First-principles data

## freestanding (101)-oriented nonpolar Pbcn Hf$_{0.5}$Zr$_{0.5}$O$_2$ thin film with a thickness of 12 cation layers, indexed on a 4.9 × 5.7 × 5.2 Å cell, Hf and Zr in alternate planes, bare
r2SCAN+rVV10 results
remark: not checked against measurements
surface energy (mean of both faces): 1.79 J m⁻²
energy with respect to the bulk monoclinic (P21/c) phase: 512.1 meV per cation
E$_{rel}$ of the parent crystal (reference: bulk monoclinic P21/c): 131.9 meV per cation
absolute electrostatic potential energy difference between the vacuum regions on either side of the slab: 0.07 eV

## M-phase (P21/c) ZrO$_2$ (001) film with 2 layers of metal ions and vacuum on both sides, with 2 × (O replaced by 2 F) on each face per 27 Å² cell
one-shot HSE06 on r2SCAN+rVV10 orbitals and geometries results
remark: not checked against measurements
surface energy (mean of both faces, relative to the crystal and free HF and H2O at 0 K): -1.00 J m⁻²
ΔE vs. bulk m-phase (P21/c) and free HF and H$_2$O at 0 K: -834.8 meV per cation
E(products) − E(reactants) per O replaced by 2 F when the clean slab reacts with HF and liberates H$_2$O: -2.257 eV
IE shift vs. bare film (from bulk E$_v$, avg. of both faces): 2.48 eV

## substrate-free HfO$_2$ film 5 cation layers thick, cut parallel to the (101) plane of the tetragonal P42/nmc crystal, indexed on a 3.6 × 3.6 × 5.2 Å cell, with 5 H2O taken up on each face per 45 Å² cell
one-shot HSE06 on r2SCAN+rVV10 orbitals and geometries results
remark: the same calculation in r2SCAN+rVV10 missed its lab check; it may have no barrier to the lower form; only metastable
surface energy (mean of both faces, relative to the crystal and free H2O at 0 K): -0.44 J m⁻²
integral adsorption energy per H$_2$O, starting from the uncovered film (negative for exothermic uptake): -0.915 eV

## a free-standing (101) film of 6 cation layers cut from rutile (P42/mnm) TiO2, 2×1 cell, with 2 × (O added as a peroxide) on each face per 50 Å² cell
LDA on r2SCAN+rVV10 geometries results
remark: not checked against measurements
surface energy (mean of both faces, relative to the crystal and free O2 at 0 K): 1.26 J m⁻²
peroxide formation energy per added O, referenced to the clean slab and O$_2$ (negative = exothermic): -0.165 eV
absolute electrostatic potential energy difference between the vacuum regions on either side of the slab: 0.00 eV